* orthorhombic Ag5PSe4Cl2 (Amm2): r2SCAN+SOC band gap E_g including spin-orbit coupling (r2SCAN) 1.20 eV